Calculated properties

monoclinic K2AuGaF6 (space group C2/m) | HSE06 (remark: doubtful: it includes the strain energy of another functional's geometry) | formation energy: -2.4 eV per atom
orthorhombic Pd6CoAl2 (space group Fmmm) | LDA (remark: doubtful: it includes the strain energy of another functional's geometry) | formation energy: -0.5 eV per atom
rhombohedral Nb2IrGa3 (space group R-3m) | LDA (remark: doubtful: it includes the strain energy of another functional's geometry) | formation energy: -0.4 eV per atom
trigonal TlCdSbBr6 (space group P312) | vdW-DF3-opt2 | formation energy: -1.0 eV per atom